Computed values

Compound, Symmetry, System, Method, Remark, Result
Pb2CdSnTe4, P4mm, "(110) surface, 9.5 Å film", HSE06, -, EA 3.87 eV
Ga2Co2Ge, #164, "(10-10) facet, film 13.7 angstroms in thickness", r²SCAN, -, DOS within ~0.2 eV of E_F 0.735 states/eV per atom
Ga2SiSe, #122, -, PET-OMAD-S (machine-learned potential), -, Hill-averaged shear modulus G_H 32.07 GPa; E_Hill 81.50 GPa; elastic constant C11 87.54 GPa; elastic constant C12 46.83 GPa; elastic constant C13 43.07 GPa; elastic constant C33 91.80 GPa
Cu2SiSeTe2, #36, "(110) facet, film 12.1 angstroms in thickness", LAK, doubtful: it includes the strain energy of another functional's geometry, E_surf 0.33 J/m²